DFT results

bare Cu(111) versus methylated amorphous SiO2 (a model of SiOCH), with 2.8 Si-CH3 and 1.4 OH per nm², initial uptake of bis(ethylcyclopentadienyl)ruthenium after the inhibitor 1-octanethiol (100 Pa; a layer with a one-molecule gap in each cell wherever it stays), precursor at 10 Pa
functional: transition-state theory on optB88-vdW//r2SCAN+rVV10 (no better than guessing on published processes)
remark: r2SCAN+rVV10 missed its lab check on sticking probabilities; first steps on ideal surfaces, not a film's selectivity; one patch of a glass that a learned potential made; the limits are for a further step that takes 1 s or no time; the slab may have a lower form; this approach missed its lab check on selectivity; uptake on Cu(111) is rough; uptake on SiOCH may be too high
lower limit of log10 of the uptake-rate ratio Cu(111)/SiOCH at 150 °C: -26.6
lower limit of log10 of the uptake-rate ratio Cu(111)/SiOCH at 250 °C: -19.3
upper limit of log10 of the uptake rate on Cu(111) over that on SiOCH at 150 °C: -6.1
upper limit of log10 of the uptake rate on Cu(111) over that on SiOCH at 250 °C: -5.7